DFT results

crystal	case	functional	remark	result
N-terminated rock-salt TaN(111) / C11b MoSi2(110) junction	listed bottom to top, common cell with 7:3 surface unit cells, peak strain 2.6%, successive crystals' close-packed directions rotated 19°	r2SCAN	this method missed its lab check; an idealized interface	adhesion energy of MoSi2 on TaN 1.08 J m-2
gas-phase reaction Si(OMe)3(OSiMe3) → Si(OMe)3 + OSiMe3	-	a collision-limit estimate on PBE0-D3(BJ)	not checked against measurements	log10 of an upper bound on the high-pressure rate constant in s⁻¹ at 200 °C -43.2; log10 of an upper bound on the high-pressure rate constant in s⁻¹ at 300 °C -32.1; log10 of an upper bound on the high-pressure rate constant in s⁻¹ at 400 °C -24.3